CaO12Si4Sr3 (No. 5)
functional: r2SCAN meta-GGA
theoretical least direct gap: 5.31 eV

Zn2SiTe4 (I-4)
functional: HSE06 hybrid DFT
theoretical least direct gap: 1.80 eV

Mn3Se6Si2 (No. 163)
functional: HSE06 hybrid DFT
theoretical least direct gap: 2.32 eV
theoretical band gap with spin-orbit coupling: 2.03 eV

Bi2MoO6 (bismuth molybdenum oxide) (No. 64)
functional: HSE06 hybrid DFT
theoretical least direct gap: 1.19 eV